{"compound": "Zn2AlGa3O8", "space_group": "R-3m", "method": "HSE12s", "remark": "doubtful: it includes the strain energy of another functional's geometry", "mixing energy relative to ZnGa2O4 and ZnAl2O4 in the Fd-3m structure [meV atom⁻¹]": 5.988}
{"compound": "ZnAlGaO4", "space_group": "Imma", "method": "HSE06 hybrid DFT", "remark": "doubtful: it includes the strain energy of another functional's geometry", "mixing energy relative to ZnGa2O4 and ZnAl2O4 in the Fd-3m structure [meV atom⁻¹]": 7.546}